- PtZnGe (space group F-43m): r2SCAN electrons per atom (filled shells, Ge 4p) 3.0, band centre from the Fermi level (filled shells, Ge 4p) -3.80 eV
- Hf$_{2}$CoRhAs$_{2}$ (space group Pm, No. 6): r2SCAN electrons per atom (filled shells, As 4s) 1.5, band centre from the valence band top (filled shells, As 4s) -11.80 eV, electrons per atom (filled shells, As 4p) 3.8, band centre from the valence band top (filled shells, As 4p) -3.98 eV
- BiSb (space group Pmma): r2SCAN+rVV10 electrons per atom (filled shells, Sb 5p) 3.2, band centre from the Fermi level (filled shells, Sb 5p) -2.98 eV
- BaFeIrAs$_{2}$ (space group I$\bar{4}$m2, No. 119): r2SCAN electrons per atom (filled shells, As 4s) 1.7, band centre from the Fermi level (filled shells, As 4s) -11.89 eV, electrons per atom (filled shells, As 4p) 4.0, band centre from the Fermi level (filled shells, As 4p) -4.14 eV
- ordered MnAs$_{0.5}$P$_{0.5}$ (space group Pmmn, No. 59): r2SCAN electrons per atom (filled shells, Mn 3d) 5.6, band centre from the Fermi level (filled shells, Mn 3d) -3.33 eV, electrons per atom (filled shells, As 4s) 1.8, band centre from the Fermi level (filled shells, As 4s) -11.42 eV, electrons per atom (filled shells, As 4p) 3.8, band centre from the Fermi level (filled shells, As 4p) -3.67 eV
- CoPt$_{3}$ (space group P4/mmm, No. 123): r2SCAN electrons per atom (filled shells, Co 3d) 7.6, band centre from the Fermi level (filled shells, Co 3d) -2.82 eV, electrons per atom (filled shells, Pt 5d) 9.0, band centre from the Fermi level (filled shells, Pt 5d) -3.43 eV
- Al2VF9 (space group P-3m1): r2SCAN+U electrons per atom (filled shells, Al 3p) 0.5, band centre from the valence band top (filled shells, Al 3p) -6.49 eV, electrons per atom (filled shells, V 3d) 2.9, band centre from the valence band top (filled shells, V 3d) -2.40 eV, electrons per atom (filled shells, F 2p) 5.7, band centre from the valence band top (filled shells, F 2p) -4.95 eV
- LiY$_{2}$Ti$_{2}$O$_{5}$S$_{2}$ (space group Immm, No. 71): r2SCAN electrons per atom (filled shells, S 3p) 4.8, band centre from the Fermi level (filled shells, S 3p) -4.01 eV
- WNiP8 (space group P-31c): r2SCAN electrons per atom (filled shells, W 5d) 5.3, band centre from the Fermi level (filled shells, W 5d) -3.05 eV, electrons per atom (filled shells, Ni 3d) 8.7, band centre from the Fermi level (filled shells, Ni 3d) -3.38 eV, electrons per atom (filled shells, P 3p) 3.4, band centre from the Fermi level (filled shells, P 3p) -5.22 eV
- Zr3Fe2Pd2As4 (space group Pm): r2SCAN electrons per atom (filled shells, Zr 4d) 3.1, band centre from the Fermi level (filled shells, Zr 4d) -2.89 eV, electrons per atom (filled shells, Fe 3d) 6.8, band centre from the Fermi level (filled shells, Fe 3d) -2.72 eV, electrons per atom (filled shells, Pd 4d) 9.2, band centre from the Fermi level (filled shells, Pd 4d) -3.61 eV
- Ta$_{4}$RhPt$_{3}$ (space group C2/m, No. 12): r2SCAN electrons per atom (filled shells, Ta 5d) 4.0, band centre from the Fermi level (filled shells, Ta 5d) -2.72 eV, electrons per atom (filled shells, Rh 4d) 8.2, band centre from the Fermi level (filled shells, Rh 4d) -3.16 eV, electrons per atom (filled shells, Pt 5d) 8.8, band centre from the Fermi level (filled shells, Pt 5d) -4.40 eV
- RbBiMo2O8 (space group P21/c): r2SCAN electrons per atom (filled shells, Rb 4p) 6.0, band centre from the valence band top (filled shells, Rb 4p) -8.28 eV, electrons per atom (filled shells, Bi 6s) 1.8, band centre from the valence band top (filled shells, Bi 6s) -7.87 eV, electrons per atom (filled shells, Bi 6p) 1.1, band centre from the valence band top (filled shells, Bi 6p) -4.02 eV